tetragonal ditantalum silicide [I4/mcm, no. 140], freestanding nanowire (growth direction [001], diameter 0.49 nm), 6 atoms per unit cell, composition Ta₄Si₂
functional: PBEsol on rescaled r2SCAN geometries
remark: not checked against measurements; run without spin, though it may be magnetic
excess energy with respect to bulk at 0 K: 2.552 eV/atom
excess energy normalized by the nominal surface area at 0 K: 3.17 J/m²

the aqueous cleavage of the In-N bond of In(OH)2(H2O)-NHIn(OH)2(H2O) (a cluster model of InN) by H2O2 (keeping its O-O bond), 3 further explicit waters, etchant at 1 mol/L, a path on which the metal first binds the new group
functional: ωB97M-V/SMD//B3LYP-D4
remark: this method missed its lab check; the change with temperature is unreliable; the metal has fewer neighbors than in many solids, so may react far more easily than its film; the metal may hold too few waters; ωB97M-V's barriers on metals are below measured ones; forms with a further bridge, which can be much lower, were left out
Δ‡G at 80 °C (greatest increase from the reactants or any preceding local minimum): 60.4 kJ mol⁻¹
log10(k_Eyring/s⁻¹) per bond at 80 °C with 1 mol/L etchant: 3.9

SiBrCl₂(ads) → SiBrCl(ads) + Cl(ads) on clean Si-terminated ZrSi₂(021), axes c < a < b
functional: rev-vdW-DF2
remark: the barrier may be too low, as DFT didn't follow the whole path
TS Cl···Si distance (bond cleavage): 2.75 angstrom
modulus of the imaginary harmonic frequency of the transition structure on a rigid slab: 42 cm^-1
transition-state net Bader charge of the adsorbate: -0.79 e
zero-point vibrational energy correction to the forward reaction barrier: -0.03 eV

bond-breaking step N₂O* → NO* + N* on oxygen-precovered ruthenium (0001), 9.8 O nm⁻², 1.02 nm² surface supercell
functional: harmonic transition-state theory on optB88-vdW//rev-vdW-DF2
remark: the same calculation in rev-vdW-DF2 missed its lab check on clean surfaces' barriers; the barrier may be too high, as the path starts above the reactants' lowest state
log10 of the rate constant of the forward reaction in s⁻¹ at 200 °C: 3.3
log10 of the rate constant of the forward reaction in s⁻¹ at 300 °C: 4.8
log10 of the rate constant of the forward reaction in s⁻¹ at 400 °C: 5.9
log10 of the reverse rate constant in s⁻¹ at 300 °C, per site at unit coverages: -2.1
log10(sr) at 300 °C, with sr the reactive sticking coefficient without blocking by the layer: -4.7

cyclo[CH₂CH₂CHCHCH](ad) → HCp(ad) + H(ad) step on the mixed Al/Ru termination of RuAl(110)
functional: RPBE//rev-vdW-DF2
activation barrier relative to the adsorbed reactant: 0.23 eV

(101)-oriented SiO₂ in the alpha-cristobalite phase with 4.9 surface Cl atoms per nm², etch step (*O)SiCl3 + Cl2(g) → *OCl + SiCl4(g) (Cl2 breaking the last Si-O back bond; once the site has reacted with 2 HCl), 1.63 nm² supercell
functional: transition-state theory on r2SCAN+rVV10
remark: this method missed its lab check on barriers; a lower path may exist
log₁₀ of the barrier-crossing rate (s⁻¹ per free site) from the gas phase at 25 °C and 1 Torr: -39.9
log₁₀ of the barrier-crossing rate (s⁻¹ per free site) from the gas phase at 250 °C and 1 Torr: -21.8
log₁₀ of the barrier-crossing rate (s⁻¹ per free site) from the gas phase at 600 °C and 1 Torr: -12.1
log10(k/s⁻¹) for barrier crossing from the adsorbed state at 25 °C: -34.5
log10(k/s⁻¹) for barrier crossing from the adsorbed state at 250 °C: -14.9
log10(k/s⁻¹) for barrier crossing from the adsorbed state at 600 °C: -4.4

Ta(110) with no preadsorbed species, band of the bend of CH bonded to two C and Ru (the 5th highest in wavenumber of 6 such; 2 modes per cell) at the reacting site after the step RuCp2 → Ru(C5H5)* + C5H5*, 1.2 nm² supercell
functional: rev-vdW-DF2
remark: not checked against measurements; the product may have lower forms
IIR per cell (E ⊥ surface): 0.2 km/mol

orthorhombic nickel monosilicide [Pnma, no. 62], free-standing (100) nanofilm (thickness 1.28 nm), 20-atomic-layer slab, Si-terminated on both sides, unrelaxed spacing of 0.87 Å to the subsurface Ni layer, ordered N adlayer of 5.4 atoms/nm² on the top surface
functional: PBEsol on rescaled r2SCAN geometries
remark: partly reconstructed from the ideal cut; functionals differ widely on its moments
Fermi-level DOS normalized per conductor atom: 0.476 states/(eV atom)

an adlayer of N(CH3)2 on Al/Cu-terminated η2-CuAl(001) (axes b < c < a), 1.23 nm² cell
functional: r2SCAN+rVV10//rev-vdW-DF2
remark: not checked against measurements; the surface itself rearranges; may be far too high, as forms that rebuild the surface were set aside
average formation energy ΔE_form per adsorbed species at 6.5 adsorbates/nm², with gaseous CH₄, NH₃ and H₂ as references: 1.92 eV

amorphous mixed oxide of indium, gallium and zinc in the atomic proportions 2:1:2, O atom (bonded to 2 In, 1 Ga and 1 Zn at 1.85 to 2.56 Å), defect-free, melt-quenched sample 7
functional: HSE06 on r2SCAN geometries
remark: such values missed their lab check; a learned potential made the glass
C_Q(¹⁷O): 3.58 MHz

rock-salt magnesium monoxide, Li-on-Mg substitution complexed with H in an interstitial position, charge -1, spin 1/2, about C3v symmetry, nucleus: O with 1 H at 1.90 Å and 5 Mg at 1.98 to 2.14 Å, 1.9 Å from the atom with the most spin, mean of 3 alike
functional: r2SCAN on HSE06 geometries
remark: this charge is never the stable one; in a test radical the isotropic part was over 25% off the all-electron value
¹⁷O isotropic hyperfine coupling constant: -114 MHz
axial component of the ¹⁷O hyperfine tensor, (A∥ − A_iso)/2: -22.1 MHz

hexagonal La2O3 [P-3m1], N on O's site next to Si on La's site, charge +2, on the O site with 4 La at 2.37 to 2.45 Å, atom: N with 1 O at 1.54 Å, 1 Si at 1.77 Å and 2 La at 2.61 to 2.66 Å, part of the defect
functional: HSE06 ΔSCF on r2SCAN geometries
remark: such values missed their lab check
N 1s XPS chemical shift vs. N on the O site (q = -1): 3.52 eV

O vacancy near the interface of SiO₂ on Si₀.₂₅Ge₀.₇₅(001) at its own lattice constant, a-SiO₂ side, 2.9 Å from interface 2, site with 2 Si nearest neighbors
functional: hybrid DFT (HSE06)
remark: one site in one model; this method missed its lab check
effective Hubbard correlation energy U of the defect at charge +1: -2.81 eV

pre-reactive complex of the abstraction IrCl(CO)₃ + SiH₃ → Ir(CO)₃ + SiH₃Cl in the gas phase, doublet spin state
functional: ωB97M-V//ωB97X-D3(BJ)
remark: not checked against measurements; strong spin-orbit coupling is left out
enthalpy minus the summed enthalpies of the isolated reactants, all at 298 K: -151.1 kJ mol⁻¹

4H-SiC [P63mc], Be on Si's site next to Mg on Si's site, 4H polytype, charge 0, spin 1, on the hexagonal site of Si and the hexagonal site of Si, about C1 symmetry, nucleus: C with 3 Si at 1.85 to 1.87 Å and 1 Mg at 2.13 Å, with the most spin, mean of 2 alike
functional: r2SCAN on HSE06 geometries
remark: may be spin-contaminated
Voronoi spin population of the atom: 0.435 electrons

short-circuited Mo(110)/wurtzite Al₀.₆₇Sc₀.₃₃N(0001)/Mo(110) capacitor, 8 cation planes thick, ordered alloy with zigzag chains of the rarer cation, bcc Mo strained to fit the film, single domain, with Y in place of all the outermost cations at its top interface, polarized toward the top interface, planes counted from the interface that the polarization points away from
functional: r2SCAN+rVV10
remark: not checked against measurements; an interface reacted
cation–anion polar displacement along the film normal in cation plane 7: 0.52 angstrom
cation–anion polar displacement along the film normal in cation plane 8: 0.41 angstrom